First-principles data

* a 5-atom Ti cluster on Mo(110), lowest form found, unreacted with the surface: r²SCAN+rVV10 (remark: this method missed its lab check) Eb/n relative to isolated adatoms (positive = attractive) 0.27 eV, dissociation energy for loss of one atom as an isolated adatom 0.29 eV, energy per metal atom referenced to the bulk phase of the metal -0.24 eV, average energy per atom needed to remove all atoms of the cluster from the surface to vacuum as free atoms 5.12 eV, reaction energy for dissociation into adsorbed fragments of 3 and 2 atoms 0.68 eV
* one Sr atom on free-standing graphene with a four-atom hole (one C and its three neighbours) whose 6 rim atoms each carry one H, at the transition state for passing through: r²SCAN+rVV10 normal distance to the central plane of the 2D layer 0.01 Å, Bader charge on the Sr atom 1.53 e, atomic moment of strontium by Hirshfeld analysis 0.00 Bohr magnetons, total spin moment M_tot 0 Bohr magnetons, minimum Sr–H separation 2.15 Å, minimum Sr–C separation 2.54 Å
* bare Ru(0001), N atom (bonded to 2 C and Ta, and to Ru of the surface; one of 3 alike) of intact adsorbed Ta(NMe2)5, coverage 0.99 per nm²: r²SCAN ΔSCF on r²SCAN+rVV10 geometries (remark: its lab check passed, but had no case like this; at best metastable, as a reacted form is lower) Fermi-referenced N 1s XPS binding energy calibrated to a single measured peak 398.35 eV
* the reaction SiF2N(CH3)2* → N(CH3)2* + SiF2* on Si-terminated IrSi(011) (axes b < a < c): harmonic transition-state theory on optB88-vdW//rev-vdW-DF2 (remark: the same calculation in rev-vdW-DF2 missed its lab check on barriers) log10 of the forward rate constant in s⁻¹ at 200 °C 7.8, log10 of the forward rate constant in s⁻¹ at 300 °C 8.8, log10 of the forward rate constant in s⁻¹ at 400 °C 9.5, log10 of the backward rate constant in site⁻¹ s⁻¹ at 300 °C and unit coverages 10.1
* amorphous In-Ga-Zn oxide (In:Ga:Zn = 4:1:1), O atom (neighbours Ga at 1.85 Å (which has 4 O), In at 2.15 Å (6 O), In at 2.20 Å (5 O), In at 2.54 Å (6 O)), defect-free, quenched sample 1, 1 eV broadening, energy scale calibrated to ZnO's measured peak: r²SCAN with half a core hole (remark: not checked against measurements; a learned potential made the glass) absolute height of the 1st of 2 peaks in the oxygen K-edge absorption spectrum 0.87 Mb, maximum cross-section σ_max of O K-edge absorption peak 2 of 2 1.16 Mb
* gaseous ZrF(NH2), name: amidofluorozirconium: r²SCAN-D4//ωB97X-D3(BJ) (remark: the singlet is spin-contaminated, so the true gap may differ much; a ground state's spin is unsure) electronic energy difference (singlet minus triplet) 0.10 eV
* TiSi2 (Fddd), Rh dissolved, rich limits from the elemental reference phases or the onset of spontaneous vacancy formation, neglecting secondary compound phases: r²SCAN (remark: this method missed its lab check; this route is in doubt) activation energy for Ti-vacancy-mediated diffusion at equilibrium under Ti-rich conditions, referenced to the most stable site 8.26 eV, Q (V_Si mechanism, equilibrium, Ti-rich, from the most stable site) 1.83 eV, Q (V_Ti mechanism, equilibrium, Si-rich, from the most stable site) 6.13 eV, activation energy for Si-vacancy-mediated diffusion at equilibrium under Si-rich conditions, referenced to the most stable site 4.46 eV
* amorphous In-Ga-Zn oxide (In:Ga:Zn = 10:1:1), Zn atom (neighbours O at 2.01, 2.01, 2.02, 2.13 and 2.43 Å; nearest metal Ga at 3.01 Å; 2.42 Å from the defect) at interstitial H (charge +1; as a hydroxyl; nearest metals Zn at 2.4 Å, In at 2.6 Å, Ga at 2.6 Å, In at 2.7 Å and In at 2.8 Å): r²SCAN (remark: not checked against measurements; a learned potential made the glass; without the cell's charged background, about 0.2 eV higher per unit of positive charge; with the core hole its sign may differ) initial-state zinc 1s core-electron binding energy minus its mean value in the film without defects 0.34 eV, change in the atom's initial-state Zn 1s binding energy on introducing the defect 0.31 eV
* Al-doped rutile TiO2 with 2 Al replacing Ti and 1 O vacancy per 16 formula units, lowest arrangement found, (110) film at 0% biaxial strain, space group Fmm2, the ideal rutile cell's axes a ≤ b: PBEsol on r²SCAN+rVV10 geometries (remark: not checked against measurements; for one orientation of the dopants) mean Born effective charge Z*aa of Al 3.92 e, mean Born charge of aluminum in the b direction 3.92 e, mean aluminum Born dynamical charge along c 3.47 e, mean Born effective charge Z*aa of Ti 5.50 e, mean Born charge of titanium in the b direction 5.50 e, mean titanium Born dynamical charge along c 7.13 e
* non-crystalline In–Ga–Zn oxide with [In]:[Ga]:[Zn] = 2:3:1, O atom (bonded to 1 In and 2 Ga; 3.55 Å from the defect) at interstitial H (charge -1; as H on metal; nearest metals In at 1.8 Å, Ga at 1.8 Å, Zn at 2.8 Å, Ga at 3.0 Å and In at 3.1 Å): HSE06 on r²SCAN geometries (remark: such values missed their lab check; a learned potential made the glass; usually not the lowest form at this charge) electric quadrupole coupling constant C_Q of the O-17 nucleus 5.27 MHz
* aqueous cleavage of the Si-Si bond of SiH(OH)-SiH2 in the ring SiH(OH)(SiH2)4 (a cluster model of amorphous silicon) by water, in pure water, 3 extra waters treated explicitly, associative pathway other than the most favorable one found: ωB97M-V/SMD//B3LYP-D4 (remark: this method missed its lab check) Gibbs free energy barrier at 25 °C (largest rise from the reactants or any preceding minimum) 88.3 kJ/mol
* an isolated pair of neutral Cu and Sn atoms, lowest electronic state found: scalar-relativistic r²SCAN ε_HOMO(R = 2.2 Å) -4.22 eV
* the gas-phase reaction GaI3 + H2S → GaI2(SH) + HI: transition-state theory on CCSD(T)//PBE0-D3(BJ) (remark: not checked against measurements; the barrier from the reactants' complex may be much higher) log10 of the effective first-order rate constant in s⁻¹ for 100 Pa of coreactant at 200 °C -1.7, log10 of the effective first-order rate constant in s⁻¹ for 100 Pa of coreactant at 300 °C -0.9, log10 of the effective first-order rate constant in s⁻¹ for 100 Pa of coreactant at 400 °C -0.4
* the gas-phase ion-pair formation e⁻ + GeH3(OH) → GeH2(OH)⁺ + H⁻ + e⁻: CCSD(T)//ωB97X-D3(BJ) (remark: not checked against measurements) reaction threshold energy from thermochemistry at 0 K 10.33 eV
* Si–N bond cleavage by aqueous OH⁻ in the silicon nitride cluster model SiF3-NH2, associative pathway, 3 additional explicit waters, etchant concentration 1 mol/L: ωB97M-V/C-PCM//B3LYP-D4 (remark: this method missed its lab check; in ωB97M-V/SMD it lies below a neighboring minimum, so is no barrier from that side) Gibbs free energy of TS2 (2 H transfers) relative to the separated reactants at 25 °C 6.5 kJ/mol, Gibbs free energy of the fourth transition state (H transfer) relative to the separated reactants at 25 °C -50.5 kJ/mol
* polar orthorhombic (Pca21) Hf0.5Zr0.5O2 with La on 12.5% of the cation sites and compensating vacancies on 3.12% of the O sites, (001) film at 0% biaxial strain, one quasi-random Hf14Zr14La4O62 cell, single domain, axis 1 the long one and 3 along the polarization as counted from fluorite: LDA (remark: not checked against measurements; the polar phase is strongly distorted) d33,f (clamped film, out-of-plane) -1.86 pm/V